crystal	space group	method	E_form [eV atom⁻¹]
Cu₂TeSe	P6̄m2	PBE	-0.01